Simulation summary

With r2SCAN meta-GGA, we obtain for Ca2LaInS4 (P2/m) (+2.4% biaxial strain in the (001) plane) a distance from indium to the furthest atom in its first coordination sphere of 3.124 Å and a lattice strain Δd/d0 of the (001) planes of -2.659 %.
With LDA (VWN), we obtain for SnIrSe₄ (P2/m) (in the unit cell of IrSnS₄) a DOS near EF (about ±0.2 eV) of 0.338 states/eV per atom.
Calculations on Cu₃LiNa₂C₆ (R32) with HSE06 hybrid DFT yield a theoretical direct band gap of 2.887 eV.
Calculations on Zn₂AuEu₂Sb₃ (P6₃/mmc) (P = 0.5 GPa) with CHGNet 0.3.0 (machine-learned potential) yield a volume of 26.5 Å³/atom.